First-principles data

1. AgSnSb [P3m1]: PBEsol mass density 7.984 g/cm³, mean NN distance 2.842 Å, lattice constant a 3.859 Å, c-axis lattice parameter 5.618 Å, mean distance between the silver site and the 6 closest atoms 2.844 Å
2. Ag2YInI6 [R3]: r²SCAN mass density 5.158 g/cm³, mean NN distance 3.083 Å, lattice constant a 7.803 Å, c-axis lattice parameter 21.63 Å, avg. distance from Ag to its 6 NNs 3.093 Å
3. BaNiZnBr6 [P312]: r²SCAN mass density 4.452 g/cm³, mean NN distance 2.643 Å, lattice constant a 6.755 Å, c-axis lattice parameter 6.992 Å, mean distance between the bromine site and the 2 closest atoms 2.590 Å
4. TiPdAu [I4mm]: PBEsol mass density 12.44 g/cm³, mean NN distance 2.705 Å, lattice constant a 3.333 Å, c-axis lattice parameter 8.444 Å, mean distance between the palladium site and the 14 closest atoms 2.923 Å
5. MgZn3Y2Si4 [Fmmm]: r²SCAN mass density 4.713 g/cm³, mean NN distance 2.562 Å, lattice constant a 7.913 Å, lattice parameter b 8.210 Å, c-axis lattice parameter 11.08 Å, avg. distance from Mg to its 8 NNs 2.741 Å
6. TiMnRhPb [F-43m]: r²SCAN mass density 11.13 g/cm³, mean NN distance 2.714 Å, lattice constant a 6.268 Å, mean distance between the lead site and the 8 closest atoms 2.714 Å
7. Cs2SrZn2S4 [C2/m]: r²SCAN mass density 4.009 g/cm³, mean NN distance 2.652 Å, lattice constant a 15.92 Å, lattice parameter b 4.121 Å, c-axis lattice parameter 8.221 Å, conventional unit cell angle β 109.9 deg
8. Ba2Sr2Ti2Se5S3 [P1]: HSE06 mass density 4.153 g/cm³, mean NN distance 2.546 Å, lattice constant a 6.992 Å, lattice parameter b 7.075 Å, c-axis lattice parameter 8.847 Å, mean nearest-neighbour distance of S 2.225 Å
9. K4GaI5 [I4]: r²SCAN mass density 3.308 g/cm³, mean NN distance 3.384 Å, lattice constant a 11.08 Å, c-axis lattice parameter 7.041 Å, mean distance between the potassium site and the 6 closest atoms 3.529 Å
10. RbSnScF6 [P1]: PBEsol mass density 3.817 g/cm³, mean NN distance 2.106 Å, lattice parameter b 5.899 Å, c-axis lattice parameter 5.912 Å, mean distance between the scandium site and the 6 closest atoms 2.025 Å
11. SnPb3 [Pm-3m]: PBEsol mass density 10.53 g/cm³, mean NN distance 3.456 Å, lattice constant a 4.887 Å, avg. distance from Pb to its 12 NNs 3.456 Å, avg. distance from Sn to its 12 NNs 3.456 Å
12. Nb2CSi [Imm2]: r²SCAN mass density 7.109 g/cm³, mean NN distance 2.209 Å, lattice constant a 3.049 Å, lattice parameter b 7.272 Å, c-axis lattice parameter 4.760 Å, mean distance between the niobium site and the 2 closest atoms 2.414 Å
13. Al7P2As3Sb2 [R3m]: r²SCAN mass density 3.563 g/cm³, mean NN distance 2.453 Å, lattice constant a 4.071 Å, c-axis lattice parameter 70.06 Å, mean distance between the aluminum site and the 4 closest atoms 2.499 Å
14. HfNb4 [C2/m]: r²SCAN mass density 9.734 g/cm³, mean NN distance 2.841 Å, lattice constant a 13.96 Å, lattice parameter b 4.646 Å, c-axis lattice parameter 2.925 Å, conventional unit cell angle β 98.37 deg
15. rock-salt indium nitride, under uniaxial strain of +3% in the [110] direction: HSE06 mass density 8.442 g/cm³, mean NN distance 2.289 Å, shortest In–X distance (X in the first shell) 2.289 Å, distance from In to its farthest first-shell neighbor 2.353 Å, average lateral strain -0.698 % [lab value: unstrained InN (wurtzite, P63mc): density 6810 kg/m³, or 6.81 g/cm³ (300 K)]
16. WMo2Cr [F-43m], (001) biaxial strain, ε = -0.75%: r²SCAN mass density 12.21 g/cm³, mean NN distance 2.663 Å, shortest Mo–X distance (X in the first shell) 2.663 Å, distance from Mo to its farthest first-shell neighbor 2.663 Å, lattice strain Δd/d0 of the (001) planes 0.487 %
17. In2AlBSb4 [P-42m]: r²SCAN mass density 5.417 g/cm³, mean NN distance 2.521 Å, lattice constant a 6.109 Å, c-axis lattice parameter 6.197 Å, avg. distance from In to its 4 NNs 2.803 Å
18. BaAs [P-6m2]: r²SCAN mass density 4.825 g/cm³, mean NN distance 2.997 Å, lattice constant a 5.175 Å, c-axis lattice parameter 6.299 Å, avg. 1NN shell distance (As site) 2.607 Å
19. VRh [Pm-3m]: r²SCAN mass density 9.172 g/cm³, mean NN distance 2.625 Å, lattice constant a 3.031 Å, mean distance between the rhodium site and the 8 closest atoms 2.625 Å
20. Cd2Si2Bi3Sb [C2]: PBEsol mass density 6.662 g/cm³, mean NN distance 2.679 Å, lattice constant a 13.83 Å, lattice parameter b 6.493 Å, c-axis lattice parameter 6.437 Å, conventional unit cell angle β 117.3 deg
21. PbZn4SSe4 [I-4m2]: HSE06 mass density 5.393 g/cm³, mean NN distance 2.496 Å, lattice constant a 4.073 Å, c-axis lattice parameter 30.32 Å, mean distance between the lead site and the 4 closest atoms 2.927 Å
22. KSbSe2 [C2/c]: r²SCAN mass density 3.945 g/cm³, mean NN distance 2.764 Å, lattice constant a 9.080 Å, lattice parameter b 9.576 Å, c-axis lattice parameter 7.244 Å, conventional unit cell angle β 121.5 deg
23. InGa3Al2Sb6 [P3m1]: r²SCAN mass density 5.100 g/cm³, mean NN distance 2.679 Å, lattice constant a 4.381 Å, c-axis lattice parameter 21.71 Å, mean distance between the antimony site and the 4 closest atoms 2.694 Å
24. Mg5AsP7 [Cm]: r²SCAN mass density 2.832 g/cm³, mean NN distance 2.363 Å, lattice constant a 6.472 Å, lattice parameter b 11.14 Å, c-axis lattice parameter 7.060 Å, conventional unit cell angle β 107.8 deg
25. Sb2SiO5 [Cmc2_1]: PBEsol mass density 5.442 g/cm³, mean NN distance 1.830 Å, lattice constant a 15.33 Å, lattice parameter b 5.265 Å, c-axis lattice parameter 5.316 Å, avg. distance from Sb to its 6 NNs 2.321 Å
26. BaRuNiAs2 [I-4m2]: r²SCAN mass density 7.213 g/cm³, mean NN distance 2.597 Å, lattice constant a 3.956 Å, c-axis lattice parameter 13.15 Å, mean distance between the ruthenium site and the 4 closest atoms 2.396 Å
27. Cd4PbS4Se [R3m]: HSE06 mass density 5.128 g/cm³, mean NN distance 2.594 Å, lattice constant a 4.232 Å, c-axis lattice parameter 54.12 Å, mean distance between the lead site and the 4 closest atoms 2.841 Å
28. Li2AgPO4 [I-42m]: r²SCAN mass density 4.183 g/cm³, mean NN distance 1.759 Å, lattice constant a 4.821 Å, c-axis lattice parameter 7.403 Å, mean distance between the lithium site and the 4 closest atoms 1.998 Å
29. GaY2ScN4 [Cm]: r²SCAN mass density 5.647 g/cm³, mean NN distance 2.175 Å, lattice constant a 10.84 Å, lattice parameter b 3.265 Å, c-axis lattice parameter 5.835 Å, conventional unit cell angle β 97.03 deg
30. Nb4Co4Ga2BiSb [I-4]: HSE06 mass density 9.117 g/cm³, mean NN distance 2.457 Å, lattice constant a 5.817 Å, c-axis lattice parameter 11.60 Å, avg. distance from Sb to its 4 NNs 2.512 Å, avg. distance from Bi to its 4 NNs 2.562 Å
31. Cs2ZrBr3Cl3 [P1]: r²SCAN mass density 3.800 g/cm³, mean NN distance 2.807 Å, lattice constant a 6.248 Å, lattice parameter b 7.513 Å, c-axis lattice parameter 7.525 Å, mean nearest-neighbour distance of Cl 2.470 Å
32. B20 RuGe, under uniaxial strain of +1% in the [110] direction: r²SCAN mass density 10.04 g/cm³, mean NN distance 2.450 Å, shortest Ru–X distance (X in the first shell) 2.445 Å, distance from Ru to its farthest first-shell neighbor 2.993 Å, average lateral strain -0.276 %